Computed values

compound & space group & theory & result \\
\hline
HfAu$_4$Zn$_5$ & P4/mmm & r2SCAN & N(E$_F$) including spin-orbit coupling 0.35 per eV per atom \\
Fe$_6$NiIr & Cmmm & r2SCAN & N(E$_F$) including spin-orbit coupling 0.53 per eV per atom; cohesive energy per atom with spin-orbit coupling (SOC) 4.92 eV per atom \\
La2PtZn3Ga4 & P-4m2 & r2SCAN & N(E$_F$) including spin-orbit coupling 0.38 per eV per atom \\
Zr2NbPt & P4/mmm & r2SCAN & N(E$_F$) including spin-orbit coupling 0.76 per eV per atom; cohesive energy per atom with spin-orbit coupling (SOC) 6.22 eV per atom \\